Simulation summary

the reaction CNH* → CN* + H* on Al-terminated RuAl(100) by harmonic transition-state theory on optB88-vdW//rev-vdW-DF2 (remark: the same calculation in rev-vdW-DF2 missed its lab check on barriers; a much lower path may exist) => log10 k_fwd (s⁻¹) at 200 °C 0.3, log10 k_fwd (s⁻¹) at 300 °C 2.7, log10 k_fwd (s⁻¹) at 400 °C 4.4, common logarithm of the rate constant of the back reaction in s⁻¹ per site, at 300 °C and unit coverages -3.4
I* on Si-terminated HfSi(210) (lattice constants b < c < a) by RPBE//rev-vdW-DF2 (remark: the same calculation in rev-vdW-DF2 missed its lab check on binding energies) => harmonic ΔG_ads at 200 °C, 10 Pa -1.49 eV, harmonic ΔG_ads at 300 °C, 10 Pa -1.29 eV, harmonic ΔG_ads at 400 °C, 10 Pa -1.08 eV
gaseous RuBr2, name: ruthenium dibromide by ωB97M-V//ωB97X-D3(BJ) (remark: not checked against measurements) => IP_vert 9.90 eV, vertical electron affinity 2.82 eV, AEA 2.90 eV, vertical electron detachment energy of the anion 2.95 eV
TiSi2 (Fddd), interstitial O, most stable site, O next to 2 Si and 1 Ti by r²SCAN (remark: rough, from a coarse k-mesh) => V_rel 9.2 Å3